DFT results

According to r2SCAN+rVV10, lead adatom on freestanding polycrystalline-type graphene with a 21.8° tilt grain boundary of pentagon-heptagon (5-7) dislocations (in its adsorbed configuration) has a net atomic charge of Pb from Bader analysis of 0.48 e and a distance of closest approach between Pb and C atoms of 2.60 Å.
According to r2SCAN+rVV10, one lead atom on free-standing monolayer 1H-MoSe₂ with a vacancy of one molybdenum and all its six selenium neighbours (in its adsorbed configuration) has a net atomic charge of Pb from Bader analysis of -0.19 e, a Hirshfeld spin moment of Pb of 0.02 Bohr magnetons, a M_tot of 2 Bohr magnetons and a distance of closest approach between Pb and Mo atoms of 3.08 Å.
According to DFT-r2SCAN, Pb interstitial in carbon-doped oxide (SiCOH) with CH3:Si = 2:3 (in the +2 charge state, mean over the most stable site of each cell) (remark: the glass is a bond-switching model) has a net atomic charge of Pb from Bader analysis of 1.54 e and a M_tot of 0 Bohr magnetons.
At the r2SCAN+rVV10 level, single Pb atom on free-standing monolayer 1H-MoS₂ with a V_MoS3 vacancy complex (one Mo and three neighbouring S, cut from the upper face) (adatom arriving from the upper side, at its relaxed position) shows a net atomic charge of Pb from Bader analysis of 0.74 e, a Hirshfeld spin moment of Pb of 0.00 Bohr magnetons, a M_tot of 0 Bohr magnetons and a distance of closest approach between Pb and Mo atoms of 3.02 Å.
According to r2SCAN+rVV10, one Pb atom on free-standing pristine monolayer 1T-HfSe2 (where it lands) has a net atomic charge of Pb from Bader analysis of 0.95 e, a distance of closest approach between Pb and Se atoms of 2.79 Å and a distance of closest approach between Pb and Hf atoms of 3.44 Å.
At the r2SCAN+rVV10 level, one Pb atom on free-standing monolayer 1H-WSe2 with two Se vacancies, one in each face and as close as they can be (where it lands) shows a net atomic charge of Pb from Bader analysis of 0.50 e, a Hirshfeld spin moment of Pb of 0.00 Bohr magnetons, a M_tot of 0 Bohr magnetons and a distance of closest approach between Pb and W atoms of 2.95 Å.
According to DFT-r2SCAN, lead on a copper site at a coherent twin boundary (CTB) on (111) in Cu in Fm3̄m has a net atomic charge of Pb from Bader analysis, site nearest the fault plane of 0.12 e, a dNN(Pb), site closest to fault plane of 2.632 Å, a lead Bader net charge away from the fault (bulk-like site) of 0.13 e, a Pb nearest-neighbour distance far from the fault plane of 2.632 Å and a relaxation volume far from the fault of 14.4 Å^3.
According to DFT-r2SCAN, Pb replacing Mo at the peak of the γ-surface path for a 1/2[11̄1] displacement on (110) in Mo in Im3̄m has a net atomic charge of Pb from Bader analysis, site nearest the fault plane of -0.39 e, a dNN(Pb), site closest to fault plane of 2.805 Å, a lead Bader net charge away from the fault (bulk-like site) of -0.39 e, a Pb nearest-neighbour distance far from the fault plane of 2.819 Å and a relaxation volume far from the fault of 6.3 Å^3.
At the DFT-r2SCAN level, Pb on Ta's site at the coherent twin boundary on (112) in Ta in Im-3m (after sliding sideways from the ideal structure) shows a net atomic charge of Pb from Bader analysis, site nearest the fault plane of -0.89 e, a dNN(Pb), site closest to fault plane of 2.932 Å, a lead Bader net charge away from the fault (bulk-like site) of -0.90 e, a Pb nearest-neighbour distance far from the fault plane of 2.97 Å and a relaxation volume far from the fault of 5.1 Å^3.
According to DFT-r2SCAN, interstitially incorporated Pb in amorphous Si₃N₄ (in the +2 charge state, mean over the most stable site of each cell) (remark: a learned potential made the glass; the guest binds to a flaw of the glass in some cells) has a net atomic charge of Pb from Bader analysis of 1.23 e and a M_tot of 0 Bohr magnetons.